r²SCAN+rVV10 predicts that a substrate-free ZrO$_{2}$ film with a thickness of 12 cation layers, cut parallel to the (110) plane of the polar Pca21 crystal (polar along c, both faces bare) (remark: not checked against measurements) has an effective coordination number in cation layer 1 from the surface, averaged over both faces of 5.2, an effective coordination number in cation layer 2 from the surface, averaged over both faces of 6.6, an effective coordination number in cation layer 3 from the surface, averaged over both faces of 6.8, an effective coordination number in cation layer 4 from the surface, averaged over both faces of 6.8, an effective coordination number in cation layer 5 from the surface, averaged over both faces of 6.8 and an effective coordination number in cation layer 6 from the surface, averaged over both faces of 6.8.
r²SCAN+rVV10 predicts that an isolated slab with 3 metal-atom layers built from bulk P42/nmc HfO$_{2}$ in the (110) orientation (Miller indices referred to a 3.6 × 3.6 × 5.2 Å cell, clean surface) (remark: not checked against measurements; the film left that phase as it relaxed, and what it became depends on the search) has an effective coordination number in cation layer 1 from the surface, averaged over both faces of 4.7 and an effective coordination number in cation layer 2 from the surface, averaged over both faces of 5.6.